Simulation summary

Ca4Bi4O8IBrCl2 [Cm] by DFT-HSE06 => mean separation ⟨d⟩ between bromine and its 22 closest neighbors 3.766 Å, mean separation ⟨d⟩ between chlorine and its 22 closest neighbors 3.772 Å